Computed values

We ran r2SCAN+U+rVV10 on CrNaCs2Cl6 [Fm-3m, no. 225] and found that its band gap pressure coefficient is 46.4 meV/GPa, its calculated ∂Eg/∂(ln V) is -1.27 eV, its calculated change in the smallest direct energy gap per unit volumetric strain is -1.26 eV, its normalized volume derivative of the magnetic moment, (V/M)(dM/dV) is 0.10 and its incompressibility K is 27.4 GPa.
We ran DFT (r2SCAN) on Pd4CoFe [P4/mmm, no. 123] and found that its G is 65.4 GPa, its modulus of elasticity in tension is 174 GPa, its Poisson's ratio is 0.33, its crystal density is 10.7 g/cc, its incompressibility K is 174 GPa and its Ranganathan–Ostoja-Starzewski anisotropy index is 0.94.
We ran DFT (r2SCAN) on K3BeF5 [I4/mcm] and found that its distance to the convex hull is 0.0 meV/atom, its cohesive energy is 4.43 eV/atom and its crystal density is 2.73 g/cc.
When SnGa4Rh5 [P4/mmm, no. 123] is calculated with DFT (r2SCAN), the tin 5s occupation number per atom is 1.2, the EF-referenced center of mass of the occupied Sn 5s partial DOS is -8.79 eV, the tin 5p occupation number per atom is 2.5 and the EF-referenced center of mass of the occupied Sn 5p partial DOS is -4.96 eV.